We ran transition-state theory on r²SCAN+rVV10 on the reaction [C2H5O]* + Ru(EtCp)2 → EtCp* + [C2H5O]Ru(EtCp) (Ru(EtCp)2 = bis(ethylcyclopentadienyl)ruthenium) at a full inhibitor layer of ethanol (bound by EtOH → C2H5O* + ½ H2; 5.7 per nm²), less one molecule per cell, on clean Ru(0001) (in-plane cell area 1.57 nm², pressure of the gas 10 Pa) (remark: not checked against measurements; from a constrained structure, not a true saddle; with estimated vibrations) and found that its log10 of the prefactor of the reaction from the adsorbed state in s⁻¹ (250 °C) is 12.8 and its log10 of the rate constant of the reaction from the adsorbed state in s⁻¹ (250 °C) is -13.1.

When the reaction Mo(CO)6 → MoC6O6(NH2)* (in which the surface's Si-N bond parts, with what it took from the surface in brackets) at a full inhibitor layer of CF3COOH (bound by CF3COOH + NH2* → C2O2F3* + NH3; 3.4 per nm²), less one molecule per cell, on a-Si3N4 with 4.3 NH2/nm² and 4.3 NH/nm² (in-plane cell area 1.16 nm², pressure of the gas 10 Pa) is calculated with transition-state theory on r²SCAN+rVV10 (remark: not checked against measurements; its edge-sharing tetrahedra may be unusually reactive; one patch of a glass that a learned potential made; the slab has a lower form; with estimated vibrations), the log10 of the prefactor of the reaction from the adsorbed state in s⁻¹ (250 °C) is 12.2 and the log10 of the rate constant of the reaction from the adsorbed state in s⁻¹ (250 °C) is -7.9.

We ran transition-state theory on r²SCAN+rVV10 on the reaction O-H* + Ru(tmm)(CO)3 → O-Ru(CO)3(tmm·H)* (Ru(tmm)(CO)3 = tricarbonyl(trimethylenemethane)ruthenium) at a full inhibitor layer of acetic acid (bound by AcOH + OH* → C2H3O2* + H2O; 3.4 per nm²) on amorphous SiO2 with 4.1 OH per nm² (1.45 nm² cell, gas at 10 Pa) (remark: not checked against measurements; an unconfirmed saddle; one patch of a glass that a learned potential made; the slab has a lower form; with estimated vibrations) and found that its log10 of the prefactor of the reaction from the adsorbed state in s⁻¹ (250 °C) is 11.9 and its log10 of the rate constant of the reaction from the adsorbed state in s⁻¹ (250 °C) is -4.9.

When the reaction [S]* + SiH(NMe2)3 → NMe2* + [S]SiH(NMe2)2* (SiH(NMe2)3 = tris(dimethylamino)silane) at a full inhibitor layer of butanethiol (bound by BuSH → C4H9* + S* + ½ H2; 2.7 per nm²) on bare W(110) (1.48 nm² cell, gas at 10 Pa) is calculated with transition-state theory on r²SCAN+rVV10 (remark: not checked against measurements; an unconfirmed saddle; with estimated vibrations), the log10 of the prefactor of the reaction from the adsorbed state in s⁻¹ (250 °C) is 10.3 and the log10 of the rate constant of the reaction from the adsorbed state in s⁻¹ (250 °C) is -20.1.